DFT results

Within PBEsol on r2SCAN geometries, a recoiling Se atom in WSe2 (2H polytype, bonded to 3 W, 150-atom cell at 0 K, at r2SCAN+rVV10's lattice, kicked about 3° off [10-10], 65° from pointing at a bonded neighbour, on a line that passes 1.5 Å from the W atom 3.9 Å ahead, one trajectory after a recoil of 51.4 eV) (remark: not checked against measurements) is found to have an excess potential energy ΔE$_{pot}$ over the pristine lattice at the trajectory's highest-energy snapshot of 37.34 eV.